{"formula": "Ge2S2SeTe", "sg": "Pm", "case": "+1% biaxial strain in the (100) plane", "xc": "rev-vdW-DF2", "mean density of states in a window of roughly ±0.2 eV centred on E_F [states/eV per atom]": 0.321, "elastic strain energy [meV atom⁻¹]": 1.722, "avg. in-plane stress (+ = tension) [GPa]": 1.290}
{"formula": "tetragonal CuPdLa2", "sg": "P4/mmm", "xc": "MS-PBEl", "mean density of states in a window of roughly ±0.2 eV centred on E_F [states/eV per atom]": 0.863, "Fermi-surface average of v_F [10⁵ m/s]": 4.459}
{"formula": "tetragonal AuHfSi2", "sg": "P4/nmm", "xc": "HISS", "remark": "doubtful: the k-mesh, or the interpolation on it, may be too coarse", "mean density of states in a window of roughly ±0.2 eV centred on E_F [states/eV per atom]": 0.355}
{"formula": "trigonal BiInAu3", "sg": "P3m1", "case": "(0001)-plane biaxial strain: +2%", "xc": "r2SCAN", "mean density of states in a window of roughly ±0.2 eV centred on E_F [states/eV per atom]": 0.324, "avg. in-plane stress (+ = tension) [GPa]": 1.843}
{"formula": "rock-salt CdTe", "sg": "Fm-3m", "case": "(110)-plane biaxial strain: +1.5%", "xc": "SCAN", "mean density of states in a window of roughly ±0.2 eV centred on E_F [states/eV per atom]": 0.437, "Fermi-surface average of v_F [10⁵ m/s]": 5.317, "elastic strain energy [meV atom⁻¹]": 2.418, "avg. in-plane stress (+ = tension) [GPa]": 1.218}
{"formula": "tetragonal V3B2", "sg": "P4/mbm", "case": "(001)-plane biaxial strain: +1.6%", "xc": "LDA", "mean density of states in a window of roughly ±0.2 eV centred on E_F [states/eV per atom]": 0.401}
{"formula": "orthorhombic Ga5Ir2Ba", "sg": "Immm", "xc": "vdW-DF-C09", "mean density of states in a window of roughly ±0.2 eV centred on E_F [states/eV per atom]": 0.417}
{"formula": "cubic Pd7Ti", "sg": "Fm-3m", "case": "pressure: 3 GPa", "xc": "optPBE-vdW", "mean density of states in a window of roughly ±0.2 eV centred on E_F [states/eV per atom]": 1.102, "shear modulus (VRH average) [GPa]": 63.60, "isotropic Young's modulus in the Voigt–Reuss–Hill (VRH) scheme [GPa]": 171.1, "c11 [GPa]": 230.0, "c12 [GPa]": 160.4, "c44 [GPa]": 95.15}
{"formula": "tetragonal AlW4Ti5", "sg": "P4/mmm", "xc": "PBEsol", "mean density of states in a window of roughly ±0.2 eV centred on E_F [states/eV per atom]": 1.215}
{"formula": "monoclinic Au5Fe", "sg": "C2/m", "xc": "r2SCAN", "mean density of states in a window of roughly ±0.2 eV centred on E_F [states/eV per atom]": 0.464, "spin polarisation in the vicinity of the Fermi level [%]": -41.46, "largest single-site spin moment (m_max) [Bohr magnetons]": 3.278}
{"formula": "Lu2InGa", "sg": "P4/mmm", "xc": "LDA", "remark": "doubtful", "mean density of states in a window of roughly ±0.2 eV centred on E_F [states/eV per atom]": 0.603, "Fermi-surface average of v_F [10⁵ m/s]": 4.200}
{"formula": "tetragonal Pd2Nb3", "sg": "I4/mmm", "xc": "r2SCAN", "mean density of states in a window of roughly ±0.2 eV centred on E_F [states/eV per atom]": 0.731}